Calculated properties

Sc6GeAs3S2 (C2/m) was studied in r2SCAN, where its single-crystal elastic constant C46 equals -7.1 GPa.
Within r2SCAN+U, NiTa2Te2O10 (P-1) is found to have a single-crystal elastic constant C11 of 162 GPa, a single-crystal elastic constant C12 of 34.6 GPa, a single-crystal elastic constant C13 of 33.8 GPa, a single-crystal elastic constant C22 of 163 GPa, a single-crystal elastic constant C23 of 19.6 GPa and a single-crystal elastic constant C33 of 194 GPa.
CsCu2ICl2 (P21/m) was studied in r2SCAN+rVV10, where its single-crystal elastic constant C11 equals 25.2 GPa, its single-crystal elastic constant C12 equals 18.3 GPa, its single-crystal elastic constant C13 equals 14.3 GPa, its single-crystal elastic constant C22 equals 30.3 GPa, its single-crystal elastic constant C23 equals 18.8 GPa and its single-crystal elastic constant C33 equals 22.5 GPa.
MoSi (Pnma) was studied in r2SCAN, where its single-crystal elastic constant C44 equals 108 GPa, its single-crystal elastic constant C55 equals 150 GPa and its single-crystal elastic constant C66 equals 153 GPa.